Computed values

[DFT (LDA)] monoclinic CaSc₂Cu₉ [#12], neutral Sc-on-Cu antisite defect (ScCu) (site 3 of 3), 36-atom cell (remark: doubtful: the k-mesh, or the interpolation on it, may be too coarse): mean density of states in a window of roughly ±0.4 eV centred on EF = 0.645 states/eV per atom
[rev-vdW-DF2] rhombohedral Ir₃Sn₄ [#166]: calculated band gap Eg = 0.00 eV
[DFT-r2SCAN] cubic cesium hexabromouranate(IV) (Cs₂UBr₆) [#225], (111) slab, 19.1 Å film (remark: doubtful: it includes the strain energy of another functional's geometry): surface energy γ = -0.13 J/m2
[DFT-r2SCAN] tetragonal Ti₅Mn₄Fe [#123] (remark: doubtful): mean density of states in a window of roughly ±0.4 eV centred on EF = 0.901 states/eV per atom, spin polarisation of the electronic states near the Fermi level = -55.81 %, maximum atom-resolved spin moment = 2.231 μ_B
[rMGGAC] 1T-PdSe2 [P-3m1], (11-20) surface, 5.6 Å film: calculated band gap Eg = 0.00 eV [expt.: bulk PdSe2 (Pbca): band gap = 0.4 eV (thermal gap)]
[AM05] Mg8Pt4Pd2ZnIn [P2/m] (remark: doubtful: it includes the strain energy of another functional's geometry): energy of mixing ΔE_mix (reference states: Mg₄Pt₂PdIn and Mg₄Pt₂PdZn, both in space group R3̄m) = 1.653 meV per atom
[DFT (LDA)] monoclinic InTaO₃ [#12]: electron band mass = 0.61 mₑ
[DFT-r2SCAN] hexagonal Ba₂LaAg₆ [#191]: mean density of states in a window of roughly ±0.2 eV centred on EF = 0.583 states/eV per atom
[DFT-r2SCAN] tetragonal HfCoAl₂ [#123], neutral Co vacancy (VCo), 32-atom cell, from the pure elements (remark: doubtful): ΔEf = 1.13 eV
[DFT-HSE06] tetragonal Ni₄Zn(110) surface [#87], 3.9 Å film (remark: doubtful: it includes the strain energy of another functional's geometry): surface energy γ = 1.80 J/m2
[DFT-r2SCAN] monoclinic AuAlS₂(010) surface [#13], 7.1 Å film: avg. NN distance rNN = 2.294 Å, height difference between the highest and lowest nuclei in the film = 6.425 Å, smallest interatomic separation = 2.267 Å
[DFT-r2SCAN] CaY2ZrAs4 [P2/m], Ba substituting for Ca, 1 in 4: mean density of states in a window of roughly ±0.4 eV centred on EF = 0.148 states/eV per atom
[r2SCAN+D3(BJ)-ATM] HfIrRh2 [P4/mmm], neutral O interstitial, 32-atom cell: mean density of states in a window of roughly ±0.4 eV centred on EF = 0.706 states/eV per atom
[DFT-PBEsol] tetragonal LaAu₂ZnAl [#119] (remark: without LO-TO splitting): ω_max(Γ) = 254 1/cm
[DFT-PBEsol] rhombohedral YbIn₂O₄ [#166]: unit-cell edge length a = 3.603 Å, lattice constant c = 26.82 Å, ρ = 7.710 g/cm^3, avg. NN distance rNN = 2.083 Å, average distance between Yb and its 6 nearest neighbours = 2.342 Å
[DFT-r2SCAN] monoclinic HfTi₃CrN₄ [#8]: cell volume per atom = 10.8 A^3/atom
[DFT (LDA)] Co3Cu4Al [P3m1], Pt substituting for Co (site 2 of 3), 8.33% Pt: mean density of states in a window of roughly ±0.4 eV centred on EF = 0.766 states/eV per atom, spin polarisation of the electronic states near the Fermi level = -46.33 %, cell spin magnetic moment = 17.53 μ_B, maximum atom-resolved spin moment = 1.601 μ_B
[DFT-HSE06] monoclinic Pt₅Ag₇ [#6], neutral Ag vacancy (VAg) (site 6 of 7), 36-atom cell, Ag-rich (remark: doubtful: it includes the strain energy of another functional's geometry): ΔEf = 1.16 eV
[DFT-PBEsol] orthorhombic TiFeP(001) surface [#62], 13.4 Å film: surface energy γ = 2.99 J/m2
[DFT-HSE06] monoclinic Ag₂GaAl₆(100) surface [#12], 16.9 Å film: electron work function = 4.08 eV
[DFT-r2SCAN] orthorhombic Ti₂Zn₅Si(100) surface [#55], 13.7 Å film: surface energy γ = 1.97 J/m2
[DFT-r2SCAN] monoclinic Ba₂Ga₂Al₂Se₇S [#8]: E_f = -1.42 eV atom⁻¹
[DFT-PBEsol] PdAu₈, thin film exposing the (110) face, about 12 Å thick ({100} on the underlying cubic axes), with Cu for the outermost Au: electron work function = 4.41 eV
[SevenNet-l3i5 (machine-learned potential)] orthorhombic NbWB [#63]: E_f = -0.51 eV atom⁻¹
[PET-MAD-S 1.6 (machine-learned potential)] tetragonal Ca₂BiAs [#123], neutral Bi self-interstitial (Biᵢ), 32-atom cell, from the pure elements: ΔEf = 2.26 eV
[HSEsol] orthorhombic Mg₂ZnO₃(100) surface [#36], 9.8 Å film: EA = 2.46 eV
[DFT-HSE06] Sc3Si5 [P1], neutral Sc vacancy (8-fold site), 32-atom cell, Si-rich (remark: doubtful: it includes the strain energy of another functional's geometry): ΔEf = 2.10 eV
[DFT-HSE06] EuC2 [I4/mmm], (100) surface, 9.5 Å film: electron work function = 3.48 eV
[SG4] tetragonal MoIr₂Al [#123]: mean density of states in a window of roughly ±0.4 eV centred on EF = 0.379 states/eV per atom
[r2SCAN+D3(BJ)] monoclinic AlB₇N₄P₄ [#8], two-dimensional (2D) nanosheet, 2 layers: avg. NN distance rNN = 1.617 Å, thickness between the outermost atoms = 23.92 Å, average spacing between neighboring layers = 13.26 Å
[PET-OMAD-S (machine-learned potential)] monoclinic BaMg₇Al₅ [#8], neutral Mg vacancy (VMg) (next to 6 Al, 1 Ba and 7 Mg), 26-atom cell, from the pure elements: ΔEf = 1.01 eV
[r2SCAN+SOC] tetragonal ScAg₅ [#123]: mean density of states in a window of roughly ±0.4 eV centred on EF = 0.413 states/eV per atom